DFT results

formula & case & functional & remark & isotropic HFCC (29Si) of the atom with the largest spin population, charge state +1 [MHz] \\
\hline
Si substituting for C near the interface of nitrided SiO2 with 4H-SiC(11-20) & site coordinated to 4 Si in the 4H-SiC layer, at a distance of 6.8 Å from interface 2 & HSE06 hybrid DFT & one site in one model; this method missed its lab check & -3.1 \\
N vacancy with added Cl near the Si3N4/Si(001) interface & 0.1 Å from interface 1 on the Si side & HSE06 hybrid DFT & one site in one model; this method missed its lab check & -469.4 \\